Simulation summary

Within rVV10, the (110) surface of Ba5Ga (space group P4/mmm) (8.8 Å film) is found to have an E_surf of 0.44 J m⁻².
Within r2SCAN meta-GGA, the (110) face of MnCo5 (space group P4/mmm) (thickness t = 10.3 Å) (remark: doubtful) is found to have a WF of 4.35 eV.
Within DFT (PBEsol), the (101) face of tetragonal YNbO4 (thickness t = 4.7 Å) is found to have an E_surf of 1.10 J m⁻².
Ba2Ag (space group P-3m1) was studied in r2SCAN+SOC, where its mean atomic volume equals 52.6 Å^3/atom.